According to HSE06, titanium at the cerium position in ceria (CeO2) (remark: this charge state isn't settled) has a distance from the Ti atom to its nearest neighbour, O (charge +4) of 1.89 Å and a displacement of the Ti atom from the lattice site (charge +4) of 0.75 Å.